Task: estimate the GGA-PBEsol result for the (001) surface plane of VGe (vanadium germanide) (P213) (9.6 Å thin film).
Answer: D(E) averaged from about 0.2 eV below to about 0.2 eV above EF 0.603 states/eV per atom